Simulation summary

GGA-PBEsol gives the (010) surface of WRuO4 (Cmmm) (6.8 Å film) a ⟨dNN⟩ of 1.943 Å, a film thickness t from the outermost nuclear positions of 6.266 Å and a min. internuclear distance of 1.937 Å.

GGA-PBE gives the (100) surface of Co2NiSi6 (Immm) (7.6 Å film) a ⟨dNN⟩ of 2.326 Å, a film thickness t from the outermost nuclear positions of 5.875 Å and a min. internuclear distance of 2.297 Å.

GGA-PBEsol predicts that the (10-10) surface of α-NaS (P-62m) (4.4 Å film) has a ⟨dNN⟩ of 2.418 Å, a film thickness t from the outermost nuclear positions of 2.399 Å and a min. internuclear distance of 2.139 Å.

GGA-PBEsol predicts that a (110)-cut slab of GaSb (gallium(III) antimonide) (~9 Å thick, outermost Sb replaced by As) has a ⟨dNN⟩ of 2.524 Å, a distance between the outermost atomic planes of 6.561 Å and a distance from a substituted site to the nearest host atom in the film of 2.467 Å.

GGA-PBE predicts that baddeleyite-type TaNO (010) (5.1 Å thin film) has a ⟨dNN⟩ of 1.928 Å, a film thickness t from the outermost nuclear positions of 3.956 Å and a min. internuclear distance of 1.879 Å.

r2SCAN meta-GGA predicts that C1 Si3 (112̄0) (P3m1) (8.5 Å thin film) has a ⟨dNN⟩ of 1.977 Å, a film thickness t from the outermost nuclear positions of 8.332 Å and a min. internuclear distance of 1.772 Å.

GGA-PBEsol predicts that the (001) surface of WMo2 (Fmmm) (6.7 Å film) has a ⟨dNN⟩ of 2.656 Å, a film thickness t from the outermost nuclear positions of 4.287 Å and a min. internuclear distance of 2.656 Å.

GGA-PBE predicts that Au1 Ga1 (010) (Pnma) (3.7 Å thin film) has a ⟨dNN⟩ of 2.686 Å, a film thickness t from the outermost nuclear positions of 3.041 Å and a min. internuclear distance of 2.686 Å.

r2SCAN meta-GGA gives body-centered cubic elemental potassium (001) (13.0 Å thin film) (remark: doubtful) a ⟨dNN⟩ of 4.596 Å, a film thickness t from the outermost nuclear positions of 10.48 Å and a min. internuclear distance of 4.575 Å.

GGA-PBE gives hexagonal lanthanum(III) oxide (0001) (12.4 Å thin film) a ⟨dNN⟩ of 2.440 Å, a film thickness t from the outermost nuclear positions of 10.49 Å and a min. internuclear distance of 2.360 Å.

r2SCAN meta-GGA gives Au1 Se2 Tl1 (100) (I4̄m2) (5.5 Å thin film) a ⟨dNN⟩ of 2.614 Å, a film thickness t from the outermost nuclear positions of 5.342 Å and a min. internuclear distance of 2.317 Å.

r2SCAN meta-GGA gives Nb1 O5 V1 (010) (Cm) (9.2 Å thin film) a ⟨dNN⟩ of 1.735 Å, a film thickness t from the outermost nuclear positions of 8.478 Å and a min. internuclear distance of 1.582 Å.